Calculated properties

intermediate in the aqueous cleavage of the B-N bond of B(OH)2-NHBH2 (a cluster model of boron nitride) by water, 3 further explicit waters, in pure water, associative path; at this point: adduct / ωB97M-V/SMD//B3LYP-D4 / B-N Wiberg bond order (bond to the leaving group) 0.78 / intrinsic atomic orbital charge on the central B 0.87 e / intrinsic atomic orbital charge on the leaving N -0.81 e
the second transition state in the aqueous cleavage of the B-N bond of B(OH)2-NHSiH3 (a cluster model of SiBN) by F⁻, 3 further explicit waters, etchant at 1 mol/L, associative path; at this point: H transfer / ωB97M-V/SMD//B3LYP-D4 / B-N Wiberg bond order (bond to the leaving group) 0.67 / intrinsic atomic orbital charge on the central B 0.91 e / intrinsic atomic orbital charge on the leaving N -0.94 e
the third transition state in the aqueous cleavage of the B-N bond of B(OH)2-NHBH2 (a cluster model of boron nitride) by H3PO4, 3 further explicit waters, etchant at 1 mol/L, associative path; at this point: 4 H transfers / ωB97M-V/SMD//B3LYP-D4 / B-N Wiberg bond order (bond to the leaving group) 0.66 / intrinsic atomic orbital charge on the central B 0.88 e / intrinsic atomic orbital charge on the leaving N -0.81 e
first transition state in the aqueous cleavage of the B-N bond of B(OH)2-NHBH2 (a cluster model of boron nitride) by OH⁻, 3 further explicit waters, etchant at 1 mol/L, associative path; at this point: B-O forms and H transfer / ωB97M-V/SMD//B3LYP-D4 / B-N Wiberg bond order (bond to the leaving group) 0.81 / intrinsic atomic orbital charge on the central B 0.88 e / intrinsic atomic orbital charge on the leaving N -0.83 e / B-O Wiberg bond order (forming bond) 0.29